Simulation summary

| crystal | space group | case | theory | electron affinity (EA) [eV] |
|---|---|---|---|---|
| InAlAsSb (11-20) surface | P3m1 | 13.0 Å film | DFT (PBE) | 4.19 |
| PbSn₄Se₅ (1 0 0) surface | I4/mmm | 4.3 Å film | DFT (PBE) | 3.52 |